Simulation summary

| Compound | Case | Method | Remark | Longitudinal sound speed along c at open circuit [km/s] |
|---|---|---|---|---|
| La-doped wurtzite GaN with La on 8.33% of cation sites | (0001)-oriented film at 0% biaxial strain, single Ga44La4N48 special quasirandom structure | GGA-PBEsol | not checked against measurements | 7.24 |
| magnesium-doped wurtzite ZnO, 25% of cation sites, column-ordered along the c direction | Zn36Mg12O48 periodic cell, no epitaxial constraint, relaxed lattice | HSE | not checked against measurements | 6.75 |
| Mg-doped wurtzite AlN with 12.5% cation substitution and compensating N vacancies on 4.17% of N sites | fully relaxed, single Al42Mg6N46 SQS | GGA-PBEsol | - | 9.98 |
| wurtzite AlN co-doped with Zn (8.33% of cation sites) and Ti (8.33% of cation sites) | (0001)-oriented film at +3% biaxial strain, single Al40Zn4Ti4N48 special quasirandom structure | DFT-LDA | not checked against measurements | 9.04 |
| wurtzite AlN with hafnium substituted on 6.25% of cation sites and a compensating cation-vacancy concentration of 2.08% of cation sites | (0001)-oriented film at -1% biaxial strain, single Al44Hf3N48 special quasirandom structure | DFT-LDA | not checked against measurements | 9.61 |
| wurtzite Zn0.67Mg0.33O with cerium substituted on 4.17% of cation sites and a compensating cation-vacancy concentration of 4.17% of cation sites | fully relaxed, single Zn28Mg16Ce2O48 SQS | HSE | not checked against measurements | 6.04 |
| Y-doped wurtzite AlN with Y on 8.33% of cation sites | (0001)-oriented film at -1% biaxial strain, single Al44Y4N48 special quasirandom structure | GGA-PBEsol | not checked against measurements | 9.95 |
| wurtzite GaN with Mg on 25% of the cation sites and Sn on 25% of the cation sites | stress-free, one quasi-random Ga24Mg12Sn12N48 cell | r²SCAN | not checked against measurements | 7.28 |